With ωB97M-V//r2SCAN+rVV10 with a CCSD(T) cluster correction, we obtain for the etch step (*O)2SiF2 + Cl(g) → (*O)SiClF2 + *O• (Cl• breaking the Si-O back bond, from the Si side; once the site has reacted with 1 HF) on amorphous SiO2 with 4.1 F per nm² (at a site where one Si atom starts bonded to F at 1.56, F at 1.57, O at 1.60, O at 1.60 Å, 1.45 nm² cell) (remark: this method missed its lab check on barriers; one patch of a glass that a learned potential made; one site of one small amorphous model; semilocal DFT tends to lower or remove radicals' barriers; the surface is metastable, as it has a lower form) an activation barrier (from the adsorbed state) of 1.67 eV, a reverse barrier of 0.12 eV and an overall barrier (largest rise from any state to a later one) of 1.67 eV.